1. ZrO2 in the monoclinic P21/c phase with cation-site fractions of 12.5% Gd and 6.25% Ce and a compensating O-site vacancy fraction of 3.12%, fully relaxed, single Zr26Gd4Ce2O62 SQS: r2SCAN+rVV10 (remark: not checked against measurements) mean optical dielectric constant 4.82